First-principles data

Pt2AuCu2Pd3 (C2/m) by DFT-r2SCAN → average DOS within approximately ±0.2 eV of the Fermi level 0.784 states/eV per atom
Pt (Im-3m) by HSE03 → average DOS within approximately ±0.2 eV of the Fermi level 0.768 states/eV per atom, mean Fermi speed 8.613 10⁵ m/s
V3NiN (Pm-3m), on the lattice of V3PtN by DFT-r2SCAN (remark: doubtful: the cells may be in different spin or electronic states, so their differences needn't come from the stated change) → average DOS within approximately ±0.2 eV of the Fermi level 0.759 states/eV per atom, modulus of rigidity (Hill average) 117.3 GPa, aggregate Young's modulus Y (VRH) 293.0 GPa, second-order elastic constant C11 407.5 GPa, second-order elastic constant C12 87.82 GPa, second-order elastic constant C44 95.23 GPa
Nb6AlPb (Pm-3) by HSE03 → average DOS within approximately ±0.2 eV of the Fermi level 1.098 states/eV per atom
Hf3Nb3Pt2 (Pmm2) by vdW-DF2 → average DOS within approximately ±0.2 eV of the Fermi level 0.772 states/eV per atom
cobalt(II) oxide (P42/mmc) by DFT-PBEsol → average DOS within approximately ±0.2 eV of the Fermi level 1.086 states/eV per atom, mean Fermi speed 1.633 10⁵ m/s, spin polarisation of the electronic states near the Fermi level -67.00 %, maximum spin magnetic moment on a single atom 0.481 μ_B [measured: CoO (Fm-3m): ordered moment 3.8 μB (for Co, bulk)]
Pt3IrGe4 (C2/m) by MVS → average DOS within approximately ±0.2 eV of the Fermi level 0.298 states/eV per atom
Ti2VW3 (P4/mmm) by rev-vdW-DF2 → average DOS within approximately ±0.2 eV of the Fermi level 1.409 states/eV per atom
MgAuAs (P63/mmc) by DFT-PBEsol (remark: doubtful) → average DOS within approximately ±0.2 eV of the Fermi level 0.237 states/eV per atom
Sc2Zr3Co2 (C2/m) by DFT-PBEsol → average DOS within approximately ±0.2 eV of the Fermi level 1.123 states/eV per atom, modulus of rigidity (Hill average) 37.44 GPa, aggregate Young's modulus Y (VRH) 99.85 GPa, Hill-averaged Poisson ratio 0.333, polycrystalline longitudinal sound velocity 4.975 km/s, polycrystalline transverse sound velocity 2.487 km/s
ordered Sr0.25Ca0.75Ag (P3m1), fixed SrCa3Cu4 cell by DFT-PBEsol → average DOS within approximately ±0.2 eV of the Fermi level 0.634 states/eV per atom, second-order elastic constant C11 40.76 GPa, second-order elastic constant C12 45.74 GPa, second-order elastic constant C13 48.83 GPa, second-order elastic constant C33 39.83 GPa, second-order elastic constant C44 13.96 GPa
TaW2S4Se2 (P3m1), biaxial ε_∥ = +2.25%, (0001) plane by r²SCAN+D3(BJ) → average DOS within approximately ±0.2 eV of the Fermi level 0.269 states/eV per atom, E_strained − E_unstrained 15.96 meV per atom, mean in-plane stress (negative in compression) 5.633 GPa
Al4NAs3 (Amm2) by DFT-PBEsol → average DOS within approximately ±0.2 eV of the Fermi level 0.136 states/eV per atom
Sn3Zn2Te5 (R-3m), at 6 GPa by DFT-r2SCAN → average DOS within approximately ±0.2 eV of the Fermi level 0.183 states/eV per atom
La3Ru2Si3 (C2/m) by DFT-PBEsol → average DOS within approximately ±0.2 eV of the Fermi level 0.515 states/eV per atom, modulus of rigidity (Hill average) 36.23 GPa, aggregate Young's modulus Y (VRH) 92.78 GPa, Hill-averaged Poisson ratio 0.280, polycrystalline longitudinal sound velocity 4.236 km/s, polycrystalline transverse sound velocity 2.340 km/s
As2Te5 (C2/m), biaxial ε_∥ = +2%, (100) plane by SOGGA → average DOS within approximately ±0.2 eV of the Fermi level 0.157 states/eV per atom
Sr4InSi3 (Pmm2) by N12 → average DOS within approximately ±0.2 eV of the Fermi level 0.378 states/eV per atom
Pd2Au3NiIn3 (P-62m), at 5 GPa by DFT-r2SCAN → average DOS within approximately ±0.2 eV of the Fermi level 0.361 states/eV per atom
LaPb (Pm-3m) by DFT-r2SCAN → average DOS within approximately ±0.2 eV of the Fermi level 1.301 states/eV per atom, mean Fermi speed 4.132 10⁵ m/s
CdZr3O (Cmcm) by DFT-HSE06 → average DOS within approximately ±0.2 eV of the Fermi level 0.418 states/eV per atom
SrTl2As2 (R-3m) by DFT (LDA) → average DOS within approximately ±0.2 eV of the Fermi level 0.072 states/eV per atom
MgVIr4Ga2 (P4/mmm) by DFT-PBEsol → average DOS within approximately ±0.2 eV of the Fermi level 0.777 states/eV per atom, spin polarisation of the electronic states near the Fermi level 72.25 %, maximum spin magnetic moment on a single atom 0.912 μ_B, spin-orbit-induced magnetic anisotropy energy (positive for an easy axis) 0.328 meV per atom, MAE density (easy axis if positive) 3.804 MJ/m³, orbital magnetic moment of the most magnetic element 0.000 μ_B
Np (P4/nmm), +3.6% biaxial strain in the (001) plane by DFT-PBEsol → average DOS within approximately ±0.2 eV of the Fermi level 2.761 states/eV per atom, mean Fermi speed 1.729 10⁵ m/s, E_strained − E_unstrained 61.41 meV per atom, mean in-plane stress (negative in compression) 12.68 GPa
NbRu2Zn (Fm-3m), on the lattice of WRu2Zn by HSEsol → average DOS within approximately ±0.2 eV of the Fermi level 0.604 states/eV per atom, mean Fermi speed 4.724 10⁵ m/s, modulus of rigidity (Hill average) 113.4 GPa, aggregate Young's modulus Y (VRH) 301.7 GPa, second-order elastic constant C11 410.6 GPa, second-order elastic constant C12 238.3 GPa